DFT results

Pd2Te2IBr3 (space group Pm)
functional: rev-vdW-DF2
cell volume per atom: 28 A^3/atom